formula	symmetry	method	result
ZrAg5	C2/m	DFT (r2SCAN)	colour CIELAB (L*) 82; colour CIELAB (a*) 0.00; colour CIELAB (b*) 5; colour CIELAB (C*) 5
C7H8ClCuN3O2	P-1	r²SCAN+rVV10	bulk over shear modulus 2.41; longitudinal sound speed 3.92 km/s; transverse sound speed 2.03 km/s; mean sound speed 2.27 km/s; Debye temperature 318 K; minimum lattice thermal conductivity 0.98 W/(m K)
Cs2LiGdI6	Fm-3m	r²SCAN+rVV10	site moments (Gd) 7.00 μB
C10H14FN5O5	P21	r²SCAN + SOC	valence spin splitting 0.00 meV; conduction spin splitting 0.00 meV